Computed values

Mg₂TaPt₃ [P4/mmm], Zn on the Mg site (Zn_Mg), 1 in 8 by GGA-PBEsol → density of states within about 0.4 eV of the Fermi level 0.415 states/eV per atom
YH₆Cu₃O₆Cl₃ [P-3m1], Se on the Cl site (Se_Cl) (14-fold site), 1 in 6 by GGA-PBEsol (remark: not the ground state) → net spin moment of the cell 5 μB, largest spin moment on one atom 0.579 μB
MgPtPd₄ (1 0 0) [Cmmm], 7.8 Å film by r²SCAN → density of states within about 0.2 eV of the Fermi level 1.082 states/eV per atom
Ca₄Mg (0 0 1) [P-42₁c], 15.4 Å film by GGA-PBEsol → surface energy 0.6 J/m2
TaNi₃ [P6₃/mmc], neutral Ta vacancy (V_Ta), 24-atom cell, Ni-rich by r²SCAN → defect formation energy 1.4 eV
FePdAl2 [P4/mmm] by SevenNet-l3i5 (machine-learned potential) → energy of formation -0.7 eV/atom
GdLuO3 [Pnma] by GGA-PBEsol → volume 14 Å³/atom
S [P2₁2₁2₁], neutral monovacancy (V_S) (site 2 of 4), 32-atom cell, from the pure elements by HSE06+D3(BJ) (remark: doubtful: it includes the strain energy of another functional's geometry) → defect formation energy 0.2 eV
Sc₃As₂S (0 1 0) [Immm], 10.7 Å film by r²SCAN → surface energy 0.7 J/m2
TiVAs [P4/nmm] by MS0 → density of states within about 0.2 eV of the Fermi level 0.683 states/eV per atom
YbAl₂ [Fd-3m], neutral Al vacancy (V_Al), 24-atom cell, Yb-rich by r²SCAN → defect formation energy 1.1 eV
Mg₂CdSe₃ (0 1 0) [Cc], 12.7 Å film by LDA → electron affinity 4.2 eV
CoSb₂O₆ (10-11) [P-31m], 9.4 Å film by HSE (remark: not the ground state) → largest spin moment on one atom 2.770 μB
Sc2Cu2Sn [P4/mbm], (101) surface, 7.8 Å film by r²SCAN → mean distance to the nearest neighbour 2.561 Å, distance between the film's outermost nuclei 6.955 Å, shortest distance between two atoms 2.397 Å
Bi₂STeCl₂ [P3m1], O on the Cl site (O_Cl) (site 1 of 2), 1 in 8 by SevenNet-l3i5+D3(BJ) (machine-learned potential) → substitution energy 0.3 eV
full-Heusler MnCo₂Al by PBEsol+DMFT → largest lasting moment of a d shell in the paramagnet 3.191 μB, largest instantaneous moment of a d shell 3.424 μB
Sr₄RuGaO₈ [Cmmm], neutral native Sr interstitial (Srᵢ), 28-atom cell, from the pure elements by GGA-PBEsol (remark: not the ground state) → defect formation energy 1.3 eV
AgCuF₆ [R-3] by HSE → theoretical band gap 2.5 eV
Zr₆VGa₂, slab cut parallel to the (10-10) plane, about 13 Å thick (on the ordered crystal's own axes), with In for the outermost Ga by LDA → theoretical band gap 0.0 eV
RbHgBr₃ (0 0 1) [C2/m], 20.4 Å film by N12-SX → theoretical band gap 3.4 eV
GeSb₂Te₄ [R3m], Ag on the Sb site (Ag_Sb) (site 2 of 2), 1 in 8 by HSE → theoretical widest gap near the Fermi level 0.519 eV, theoretical gap between filled and empty levels 0.000 eV
Pb₂ScTaO₆ [Pmm2], Cl on the O site (Cl_O) (site 3 of 5), 16.7% Cl by mTASK → net spin moment of the cell 1 μB, largest spin moment on one atom 0.190 μB
Ruddlesden–Popper Sr₃Ti₂O₇ [I4/mmm], Sb on the Ti site (Sb_Ti), 1 in 8 by AM05 (remark: doubtful) → net spin moment of the cell 0.001 μB, largest spin moment on one atom 0.001 μB
CaPdAgSi2 [I-4m2] by GGA-PBEsol (remark: without LO-TO splitting) → top optical phonon 414 cm-1